First-principles data

Compound  Symmetry  Method  Lowest zone-center optical phonon frequency (negative if imaginary) [1/cm]
Ca2OTe  P4/nmm  PET-OMat-S (machine-learned potential)  58.20
LaZn2Al2  I4/mmm  r²SCAN  90.07